Crystal  System  Functional  Remark  Result
reaction Mo((CH3)3CN)2(N(CH3)2)2* → Mo((CH3)3CN)(N(CH3)2)2* + (CH3)3CN* on Mo(110) precovered with 3.4 N(CH3)2 per nm²  1.75 nm² surface supercell  optB88-vdW//rev-vdW-DF2  the same calculation in rev-vdW-DF2 missed its lab check on clean surfaces' barriers  activation energy (E$_{a}$) relative to the adsorbed reactant state 1.32 eV; transition-state energy relative to the gas-phase reactant 0.41 eV
O$_{2}$* → 2 O* on O-precovered Ru(10-15) (8.9 O/nm²)  1.35 nm² surface supercell  optB88-vdW//rev-vdW-DF2  the same calculation in rev-vdW-DF2 missed its lab check on clean surfaces' barriers; the layer rearranges into a higher form than its reference, and a lower one may exist; the search may have missed a lower arrangement of the layer  activation energy (E$_{a}$) relative to the adsorbed reactant state 0.36 eV; reverse barrier referenced to the products adsorbed separately 2.33 eV; E$_{TS}$(covered) − E$_{TS}$(clean), both relative to the gas phase 1.50 eV
the reaction CH2CO* → CH2* + CO* on Ir(111)  -  rev-vdW-DF2  this method missed its lab check  activation energy (E$_{a}$) relative to the adsorbed reactant state 0.50 eV; transition-state energy relative to the gas-phase reactant -1.35 eV
H atom transfer from adsorbed CH$_{2}$CH to the Si-terminated (112) surface of tetragonal MoSi$_{2}$, leaving C$_{2}$H$_{2}$*  -  RPBE//rev-vdW-DF2  the surface itself rearranges  activation energy (E$_{a}$) relative to the adsorbed reactant state 1.77 eV
the reaction CH2CHCCH* → CHCHCCH* + H* on Rh(211)  -  optB88-vdW//rev-vdW-DF2  the same calculation in rev-vdW-DF2 missed its lab check  activation energy (E$_{a}$) relative to the adsorbed reactant state 0.59 eV; transition-state energy relative to the gas-phase reactant -3.10 eV
*CH$_{3}$C(O)CHC(CH$_{2}$)O → *CH$_{3}$C(O)CHCCH$_{2}$ + *O on the Al/Sc-terminated Al$_{3}$Sc(111) facet  -  optB88-vdW//rev-vdW-DF2  the same calculation in rev-vdW-DF2 missed its lab check  activation energy (E$_{a}$) relative to the adsorbed reactant state 0.41 eV
surface reaction CH$_{3}$NH(a) → CH$_{3}$(a) + NH(a) on NiSi(010) terminated by both Ni and Si atoms (cell with b < a < c)  -  optB88-vdW//rev-vdW-DF2  the same calculation in rev-vdW-DF2 missed its lab check  activation energy (E$_{a}$) relative to the adsorbed reactant state 1.86 eV
the reaction SiClF* → SiCl* + F* on Ru/Si-terminated CsCl-type RuSi(110)  -  rev-vdW-DF2  this method missed its lab check  activation energy (E$_{a}$) relative to the adsorbed reactant state 0.76 eV
CNH$_{2}$* dissociation to CNH* and H* on C54-phase TiSi$_{2}$(131) with mixed Si/Ti termination (indexed with a < b < c)  -  optB88-vdW//rev-vdW-DF2  the same calculation in rev-vdW-DF2 missed its lab check  activation energy (E$_{a}$) relative to the adsorbed reactant state 1.29 eV